Simulation summary

Crystal  System  Method  Incipient Si–F bond distance [Å]  Mayer's bond order for the nascent silicon-fluorine bond
gas-phase ligand-exchange TS for TaH3F2 + SiH4 → TaH4F + SiH3F  singlet path  ωB97X-D3(BJ)  1.87  0.58